FeIr₂Al₈ (space group Immm) by DFT-r2SCAN => ħω_p 2.95 eV, root-mean-square Fermi velocity 5.39 ×10⁵ m/s, ρλ 32.7 ×10⁻¹⁶ Ω m², minimum plasma energy ħω_p 2.28 eV, ħω_p (max) 3.90 eV, resistivity × MFP along the best axis 20.0 ×10⁻¹⁶ Ω m²